{"formula": "clean Rh(111)", "case": "ordered monolayer of the phosphonic acid C12H27O3P (R-PO(OH)2 → RPO3* + H2, R = dodecyl), 4.6 × 10¹⁴ molecules/cm², 2 per cell", "xc": "r2SCAN+rVV10 on rev-vdW-DF2 geometries", "remark": "this kind of calculation missed its lab check; such changes were mostly too negative", "work-function modification Δϕ due to the coating [eV]": -0.93}
{"formula": "[Ce(C3H2O4)2(H2O)4]⁻ in aqueous solution", "case": "square antiprismatic, doublet, ligand bound by 4 carboxyl O; ligand, in any protonation state: malonate", "xc": "B3LYP-D4/C-PCM with no outer waters", "distance from the most positive H to its bonded O atom [angstrom]": 0.971, "zero-point energy correction [kJ/mol]": 526.2, "number of atoms directly bonded to the cerium atom": 8}
{"formula": "zinc-blende ZnS", "sg": "No. 216", "case": "arsenic interstitial migration, path: the lowest for long-range travel, charge -1", "xc": "GGA-PBEsol", "remark": "not checked against measurements", "E_m [eV]": 0.44}
{"formula": "amorphous InGaZnO4 surface model (OH coverage = 6.9 nm⁻²)", "case": "band of the Ga-O stretch of O bonded to Ga and W (one mode per cell) at the reacting site after the step O-H* + WF6 → O-WF5* + HF, supercell cross-section 1.2 nm²", "xc": "rev-vdW-DF2", "remark": "such values missed their lab check in r2SCAN+rVV10; one small patch, and a learned potential made the glass; the product may have lower forms; less sure, as it couples to atoms that were held", "harm. freq. [cm-1]": 435}
{"formula": "amorphous TiB2 with one Ti atom replaced by Zr", "case": "average over sites", "xc": "RPBE on r2SCAN geometries", "remark": "not checked against measurements; a learned potential made the glass", "formation energy of the substitutional atom, bulk Zr and Ti references [eV]": 0.38}
{"formula": "aluminum", "sg": "No. 225", "case": "atomic fluorine adsorbed on the (111) surface, F adsorption midway between close-packed steps (type B, triangular microfacet), 2-fold coordinated by terrace Al, F–F spacing 8.5 Å in the step direction, unreconstructed vicinal (332) with 13.1 Å terraces", "xc": "r2SCAN+rVV10 on rescaled PBEsol geometries", "remark": "not checked against measurements", "E − E(most stable terrace site) [eV]": 0.10}
{"formula": "first intermediate for Ti-O bond breaking with aqueous HF2⁻ as the etching species (TiO2 represented by the Ti(OH)3-OTi(OH)3 cluster)", "case": "2 further explicit waters, etchant at 1 mol/L, a path on which the metal first binds the new group; at this point: with the bond whole and a new group other than water on the metal", "xc": "ωB97M-V/SMD//B3LYP-D4", "Wiberg bond order between the central Ti and the leaving O": 0.91, "IAO atomic charge at the Ti centre [e]": 1.53, "IAO charge on the leaving O [e]": -0.78, "Wiberg bond index (WBI) for the new Ti-F bond": 0.70}
{"formula": "slab model of the orthorhombic Pca21 ZrO2 (010) surface (free-standing, 6 cation layers)", "case": "polar c axis, coverage of 1 HCl per 27 Å² on each face", "xc": "HSE06 on r2SCAN+rVV10 geometries", "remark": "not checked against measurements; the bare film is only metastable", "total-energy change on adsorption per HCl added to the pristine slab (negative if stabilizing) [eV]": -1.861}
{"formula": "iridium monosilicide", "sg": "No. 62", "case": "vacancy-mediated migration of silver, at a Si lattice site with a paired Si vacancy, cell axes ordered b < a < c", "xc": "RPBE on r2SCAN geometries", "remark": "not checked against measurements; activation energies built on it missed their lab check", "E_m along [010] [eV]": 1.06, "upper bound on the 3D migration barrier [eV]": 1.94, "maximum saddle-point energy of the dopant-moving jumps, with the lowest dopant–vacancy pair as zero [eV]": 0.24}
{"formula": "CHCHCC adsorbed on Al/Cu-terminated η2-CuAl(001) (axes b < c < a)", "xc": "RPBE//rev-vdW-DF2", "remark": "the same calculation in rev-vdW-DF2 missed its lab check", "formation energy (reference species: CH4(g), H2(g)) [eV]": 7.02}
{"formula": "the reaction 2/3 ScSi(s) + SiH2Cl2(g) → 2/3 ScCl3(s) + 5/3 Si(s) + H2(g)", "xc": "RPBE//rev-vdW-DF2", "remark": "not checked against measurements", "ΔE_rxn (electronic) [eV]": -1.20, "ΔG_rxn (200 °C, each gas at 1 bar) [eV]": -0.94, "ΔG_rxn (300 °C, each gas at 1 bar) [eV]": -0.89, "ΔG_rxn (400 °C, each gas at 1 bar) [eV]": -0.84}
{"formula": "Σ51 (117)[1-10] symmetric tilt grain boundary in fcc Cu", "case": "tension ⊥ GB, T = 0 K, fixed lateral cell, 48-site bicrystal, min. width 2.5 Å, GB–GB distance 12 Å, E_cut 450 eV, ε vs. clean bicrystal length, tension > 0", "xc": "r²SCAN", "remark": "not fully relaxed", "normal stress at 18% strain [GPa]": 11.4, "normal stress at 21% strain [GPa]": 11.7, "normal stress at 24% strain [GPa]": 11.3}